First-principles data

Task: estimate the HSE06-D3(BJ)//r2SCAN+rVV10 result for the etch step (*O)2Si(OH)2 + HCOOH(g) → (*O)Si(OCHO)(OH)2 + *OH (HCOOH breaking the Si-O back bond) on α-quartz SiO$_{2}$(0001) with a silanol number of 9.7 OH/nm² (all geminal) (1.44 nm² supercell) (remark: not checked against measurements).
Answer: binding energy of the reactant to the surface (negative if bound) -0.61 eV, ΔE (separated reactants → product) 1.21 eV and relative energy of the product at the best site found (separated reactants as zero) 0.32 eV

Task: estimate the rev-vdW-DF2//r2SCAN+rVV10 result for the reaction PH2C(CH3)3(g) → PHC(CH3)3* + H* (dissociative adsorption) at the two atoms of one dimer (bare Si and bare Si) on clean Si(001)-2x1 (surface cell area 2.36 nm²) (remark: not checked against measurements).
Answer: binding energy before reaction (negative if bound) -1.60 eV and reaction energy ΔE, separated reactants → product -2.27 eV